Si$_4$C (I$\bar{4}$m2, no. 119), Sb$_{Si}$ defect (site 5 of 5), 6.25% Sb by DFT-LDA -> mean density of states in a window of roughly ±0.4 eV centred on E$_F$ 0.147 states/eV per atom